## TbGdPd2Cd8 (Cmmm)
PBE+U results
V/N: 22.6 Å³ per atom

## CuZnCl$_4$ (No. 115), (001) biaxial strain, ε = -1.5%
PBE+D3(BJ) results
V/N: 23.1 Å³ per atom

## Ta3SbS10 (P4mm)
MACE-MPA-0 (machine-learned potential) results
V/N: 38.7 Å³ per atom

## Y2Sc2AlN5 (R3m)
PBEsol results
ΔH$_f$: -1.74 eV per atom